First-principles data

tetragonal Ti-Pt-Zn compound Ti₄PtZn [P4/mmm, tetragonal] was studied in DFT (r2SCAN), where its formation energy per atom equals -0.48 eV atom⁻¹.

cubic Ti-Au-Al-Tl compound Ti₄Au₄AlTl₃ [P4̄3m, cubic] was studied in DFT (PBEsol), where its formation energy per atom equals -0.18 eV atom⁻¹.

Within DFT-LDA, triclinic Ni₂AlSiGe₂ [P1, triclinic] (remark: doubtful: it includes the strain energy of another functional's geometry) is found to have a formation energy per atom of -0.39 eV atom⁻¹.

tetragonal La₂SbTe₃ [P4/nmm, tetragonal] was studied in DFT (r2SCAN), where its formation energy per atom equals -1.55 eV atom⁻¹.

Within SevenNet-0 (machine-learned potential), tetragonal Lu-Pb compound LuPb₂ [I4/mmm, tetragonal] (remark: doubtful: it relaxed to a cell whose proportions differ from the given one's by over 8%) is found to have a formation energy per atom of -0.17 eV atom⁻¹.

rhombohedral Ru-Ir-Ni-Al compound RuIrNi₂Al₄ [R3̄m, rhombohedral] was studied in DFT (r2SCAN), where its formation energy per atom equals -0.77 eV atom⁻¹.

Within r2SCAN+rVV10, tetragonal Ti-Ag compound Ti₄Ag₃ [I4/mmm, tetragonal] is found to have a formation energy per atom of -0.06 eV atom⁻¹.

Within DFT-LDA, hexagonal MoReSn₂S₈ (molybdenum rhenium tin sulfide) [P6̄m2, hexagonal] (remark: doubtful: it includes the strain energy of another functional's geometry) is found to have a formation energy per atom of -0.42 eV atom⁻¹.